We ran r2SCAN meta-GGA on Na on B's site in cubic BAs [F-43m] (charge -2, Na relaxed off the site, like an interstitial beside a vacancy) and found that its on-site IFC of Na (softest axis) is 6.3 eV/Å², its Na self-force constant in the principal direction of intermediate stiffness is 14.3 eV/Å² and its on-site spring constant k_max of sodium in the direction of greatest stiffness is 14.3 eV/Å².